Calculated properties

At the rev-vdW-DF2 level, an ordered monolayer of the amine C18H39N (R-NH2 → RNH2*, R = octadecyl) on pristine (10-10) face of GaN (4.06 molecules per nm², 2 per cell) (remark: this kind of calculation missed its lab check; such tilts were far too large; protons moved, so the layer isn't quite the equation's product) shows a mean tilt of the tails from the surface normal of 45 degrees.
At the rev-vdW-DF2 level, an ordered monolayer of the carboxylic acid C7H6O2 (R-COOH → RCOO* + ½ H2, R = phenyl) on bare Cu(110) (3.19 molecules per nm², 2 per cell) (remark: this kind of calculation missed its lab check; such tilts were far too large) shows a mean tilt of the tails from the surface normal of 58.5 degrees.
According to rev-vdW-DF2, an ordered monolayer of the carboxylic acid C13H10O2 (R-COOH → RCOO* + ½ H2, R = biphenyl-4-yl) on bare Ag(111) substrate (3.97 molecules per nm², 2 per cell) (remark: this kind of calculation missed its lab check; such tilts were far too large) has a mean tilt of the tails from the surface normal of 21 degrees.
According to rev-vdW-DF2, an ordered monolayer of the phosphonic acid C11H23O3P (R-PO(OH)2 → RPO3H* + H*, R = undec-10-enyl, H* on a surface anion) on clean rutile SnO2(110) slab (4.66 molecules per nm², 2 per cell) (remark: this kind of calculation missed its lab check; sensitive to the slab's thickness; such tilts were far too large; not every molecule is bonded to the surface; protons moved, so the layer isn't quite the equation's product) has a mean tilt of the tails from the surface normal of 37 degrees.
According to rev-vdW-DF2, an ordered monolayer of the alkyne C12H5F17 (Si-H* + R-C≡CH → Si-CH=CHR*, R = 1H,1H,2H,2H-perfluorodecyl) on H/Si(110) (1 ML, on-top sites) (3.19 molecules per nm², 2 per cell) (remark: this kind of calculation missed its lab check; such tilts were far too large) has a mean tilt of the tails from the surface normal of 36 degrees.
At the rev-vdW-DF2 level, an ordered monolayer of the alcohol C8H18O (R-OH → RO* + H*, R = octyl, H* on a surface anion) on clean rutile GeO2(110) slab (4.2 molecules per nm², 3 per cell) (remark: this kind of calculation missed its lab check; sensitive to the slab's thickness; such tilts were far too large; protons moved, so the layer isn't quite the equation's product) shows a mean tilt of the tails from the surface normal of 43.7 degrees.
At the rev-vdW-DF2 level, an ordered monolayer of the alcohol C12H26O (R-OH → RO* + H*, R = dodecyl, H* on a surface anion) on bare wurtzite ZnO(10-10) (3.98 molecules per nm², 2 per cell) (remark: this kind of calculation missed its lab check; such tilts were far too large; protons moved, so the layer isn't quite the equation's product) shows a mean tilt of the tails from the surface normal of 46 degrees.
At the rev-vdW-DF2 level, an ordered monolayer of the alcohol C18H38O (R-OH → RO* + H*, R = octadecyl, H* on a surface anion) on pristine (10-10) face of AlN (4.32 molecules per nm², 2 per cell) (remark: this kind of calculation missed its lab check; such tilts were far too large) shows a mean tilt of the tails from the surface normal of 43 degrees.